{"formula": "orthorhombic SrNd3Os4Si12(301) surface", "sg": "No. 44", "xc": "DFT-r2SCAN", "surface energy [J/m²]": 1.51}
{"formula": "orthorhombic Cd3SbI3", "sg": "No. 36", "xc": "r²SCAN+rVV10", "volume [Å³ per atom]": 39.9}
{"formula": "hexagonal W3Re2C4", "sg": "No. 194", "xc": "DFT-r2SCAN", "bulk modulus [GPa]": 410}
{"formula": "triclinic GdCuGaGe24Si32P5", "sg": "No. 1", "xc": "DFT-r2SCAN", "volume [Å³ per atom]": 21.1}
{"formula": "tetragonal Hf3Ge(211) surface", "sg": "No. 86", "xc": "DFT-r2SCAN", "work function [eV]": 4.16}
{"formula": "trigonal Ba3Pb6Te2Se7", "sg": "No. 162", "xc": "DFT-r2SCAN", "electronic permittivity by r2SCAN": 10.11}
{"formula": "monoclinic Rb13NaMgGe16(010) surface", "sg": "No. 14", "xc": "DFT-r2SCAN", "remark": "perhaps lowered by a distortion", "surface energy [J/m²]": 0.25}
{"formula": "schiavinatoite (NbBO4)", "xc": "r²SCAN+rVV10", "density [g/cm³]": 5.26, "energy above competing phases [meV/atom]": -73, "cohesive energy [eV/atom]": 6.94, "experimental value": "density = 5.27 g/cm³ (zircon type, X-ray density)"}